1. half-Heusler ErPtSb, (110) face, 4.6 Å film: r2SCAN meta-GGA density of states within about 0.2 eV of the Fermi energy 1.481 states/eV per atom, spin polarization ratio near the Fermi energy -84.44 %, max. atomic spin moment ms 2.813 μB